DFT results

| Compound | Case | Theory | Remark | Result |
|---|---|---|---|---|
| otherwise unpassivated Al0.5Ga0.5As(110) surface | reaction H* + H* → H2(g) (recombinative desorption) at two bonded surface atoms (Ga-H and As-H), lateral cell area of 1.36 nm² | transition-state theory on RPBE//r2SCAN+rVV10 | r2SCAN+rVV10 missed its lab check on barriers; a higher saddle may lie on the way; one random arrangement of the alloy | log10 of the rate constant of crossing the barrier in s⁻¹ (400 °C) 4.1; log10 of the rate constant of crossing the barrier in s⁻¹ (550 °C) 5.8; log10 of the rate constant of crossing the barrier in s⁻¹ (700 °C) 6.9 |
| the bcc Mo(110) / 7.8 Cl atoms per nm² / fcc Cu(111) junction | listed from the bottom up, matched at 11:14 surface cells, strained by up to 1.7%, each crystal's close-packed rows turned from the last one's by 4° | r2SCAN + Landauer transport | this method missed its lab check on sharp joins of pure metals; an idealized interface | specific resistance 2.02 fΩ m²; mean electron reflection probability (incident from the lower Mo) 70.1 %; mean electron reflection probability (incident from the upper Cu) 69.2 %; Landauer conductance per area 0.3441 ×10¹⁵ S/m² |
| bare non-crystalline InGaZnO4 | surface Zn atom (bonded to 3 O, and to N of the adsorbate; 1.5 Å below the adsorbate-free surface's top heavy atom) beside intact adsorbed Ti(NMe2)4, adsorbate coverage of 0.86 per nm² | r2SCAN+rVV10 | one small patch, and a learned potential made the glass; at best metastable, as a reacted form is lower | shortest bond length Zn-O 1.95 Å; longest bond length Zn-O 2.07 Å; bond length Zn-N (to the adsorbate) 2.03 Å |
| interstitial O in amorphous In-Ga-Zn oxide (In:Ga:Zn = 3:2:1) | at a site where it rests at charge 0 as a peroxide ion, with O bonded to In at 2.35 Å, In at 2.38 Å, In at 2.44 Å, and O bonded to In at 2.13 Å, In at 2.17 Å, In at 2.43 Å | DD-PBE0 | a learned potential made the glass; not checked against measurements, and a related check on crystals missed; one site in one model | transition level below conduction band (0/-2) 1.42 eV; transition level above valence band (0/-2) 1.82 eV |
| SiO2(101) (α-cristobalite, single SiOH: 4.9 nm⁻²) | N atom (in C9H22N3, which has no bond to the surface; bonded to H and 2 C) of reacted N,N'-diisopropyl-N'',N''-dimethylguanidine (turned into C9H22N3 (with H from the slab, with no bond to the surface)), adsorbate coverage of 0.61 per nm² | r2SCAN ΔSCF on r2SCAN+rVV10 geometries | not checked against measurements; other products may be lower | core-level N 1s binding-energy shift (relative to N bonded to H and 2 C in gaseous Hguan) 1.30 eV; initial-state part of the N 1s shift (relative to N bonded to H and 2 C in gaseous Hguan) 1.92 eV; final-state (screening) part of the N 1s shift (relative to N bonded to H and 2 C in gaseous Hguan) -0.62 eV |
| gaseous InCl2(NMe2) | name: dichloro(dimethylamido)indium | ωB97M-V//ωB97X-D3(BJ) | - | change in the cation's energy on relaxing from the neutral's geometry -0.48 eV; change in the anion's energy on relaxing from the neutral's geometry -1.42 eV |
| gas-phase ion-pair formation e⁻ + allyl → CH2CHCH⁺ (rearranged) + H⁻ + e⁻ | parent molecule: allyl radical | B2GP-PLYP-D3(BJ)//ωB97X-D3(BJ) | not checked against measurements | thermochemical threshold energy at 0 K 11.37 eV |
| substitutionally doped 2H-MoS2 (P63/mmc, Nb on Mo, site fraction 12.5%, N_Nb = 2.3×10²¹ cm⁻³) | bulk layered material, ordered neutral dopants, lattice constants fixed at pristine r2SCAN+rVV10 values, SOC neglected | r2SCAN on r2SCAN+rVV10 geometries | not checked against measurements | dopant scattering potential for holes (rms matrix element times cell volume, between states 1.14 Å⁻¹ apart and 0.90 eV from the band edge) 67 eV Å³ |
| S at the fcc Cu Σ27(115)[1-10] symmetric tilt grain boundary | on a Cu site at a distance of 0.3 Å from the grain boundary plane, 1 solute atom per 1.00 nm² of boundary | r2SCAN | this method missed its lab check | segregation energy from a substitutional site in bulk Cu (negative if bound) -0.31 eV |
| TiN(111), with a full layer of O in the places of the next N, and H on one O in three versus methylated amorphous SiO2 (a model of SiOCH), with 2.8 Si-CH3 and 1.4 OH per nm² | initial uptake of bis(ethylcyclopentadienyl)ruthenium after the inhibitor butylphosphonic acid (100 Pa; a layer with a one-molecule gap in each cell wherever it stays, which leaves SiOCH with none), precursor at 10 Pa | transition-state theory on r2SCAN+rVV10 (no better than guessing on published processes) | this method missed its lab check on sticking probabilities; first steps on ideal surfaces, not a film's selectivity; one patch of a glass that a learned potential made; the limits are for a further step that takes 1 s or no time; the slab may have a lower form; this approach missed its lab check on selectivity; uptake on SiOCH may be too high; uptake on oxidised TiN is rough | lower limit of log10 of the uptake rate on oxidised TiN over that on SiOCH (150 °C) 2.2; upper limit of log10 of the uptake rate on oxidised TiN over that on SiOCH (150 °C) 22.8 |
| a-Si3N4 surface bearing 4.3 NH2 groups and 4.3 NH groups per nm² | reaction N-H* + Mo(NMe2)4 → N-Mo(NMe2)3* + HNMe2 (Mo(NMe2)4 = tetrakis(dimethylamido)molybdenum) at a full inhibitor layer of acetic acid (bound by AcOH + NH2* → C2H3O2* + NH3; 4.3 per nm²), A = 1.16 nm², P = 10 Pa | transition-state theory on HSE06-D3(BJ)//r2SCAN+rVV10 | not checked against measurements; its edge-sharing tetrahedra may be unusually reactive; one patch of a glass that a learned potential made; the slab has a lower form; with estimated vibrations | Arrhenius activation energy of the reaction from the adsorbed state (250 °C) 2.09 eV; log10 of the rate constant of the reaction from the adsorbed state in s⁻¹ (250 °C) -8.2; log10 of the reaction probability per collision (250 °C) -20.8 |
| AlN(0001), with NH2 on three in four of the top Al atoms and NH3 on the rest | - | PBEsol ΔSCF on r2SCAN+rVV10 geometries | its lab check passed, but had no case like this; the slab has an unscreened polarization field | core-level N 1s binding energy (interior line, about 6 Å deep, from the vacuum level, calibrated to one measured line) 400.84 eV |